{"formula": "a free-standing (110) film of 4 cation layers cut from α-PbO2-type (Pbcn) SnO2", "case": "indexed on a 4.7 × 5.7 × 5.2 Å cell, with 2 HF taken up on each face per 39 Å² cell", "xc": "r2SCAN+rVV10", "remark": "not checked against measurements", "mean cation–anion bond length in cation layer 1 (numbered from the surface, average of the two faces) [Å]": 2.052, "mean cation–anion bond length in cation layer 2 (numbered from the surface, average of the two faces) [Å]": 2.063}